Computed values

Q: What does r2SCAN+rVV10 give for Sc3In3Te4I4 (space group R3m)?
A: The shear modulus of elasticity is 12 GPa and the Young's modulus of elasticity is 32 GPa.

Q: What does r2SCAN give for Cs2GeO3 (space group C2/m, no. 12)?
A: The shear modulus of elasticity is 9 GPa and the Young's modulus of elasticity is 24 GPa.

Task: estimate the PBEsol result for Th4C3 (space group Pm-3m, no. 221).
Answer: shear modulus of elasticity 62 GPa and Young's modulus of elasticity 158 GPa

Task: estimate the r2SCAN result for Sc2S3 (space group Immm, no. 71).
Answer: shear modulus of elasticity 41 GPa and Young's modulus of elasticity 101 GPa